Computed values

SiMe3(NHSiMe3) adsorbed on amorphous SiO2 with 2.1 OSiMe3 and 2.1 OH per nm², not dissociated, surface concentration 0.69E14 cm-2 by RPBE-D3//r²SCAN+rVV10 (remark: not checked against measurements; one small patch, and a learned potential made the glass; the surface is metastable, as it has a lower form) -> binding energy to the surface (negative if bound) -0.76 eV
MoOBr<sub>3</sub> adsorbed on Mo(110) with an C precoverage of 8.9 nm⁻², slab cell with a surface area of 1.12 nm² by r²SCAN+rVV10//rev-vdW-DF2 (remark: the same calculation in rev-vdW-DF2 missed its lab check on clean surfaces; the surface itself rearranges; an adsorbed state may be short-lived; the layer has a lower arrangement that the search missed; may include a further rebuilding of the surface) -> ΔE<sub>ads</sub> (negative for stable adsorption) -6.05 eV, ΔE<sub>ads</sub> relative to the clean surface (positive = weaker adsorption) 0.36 eV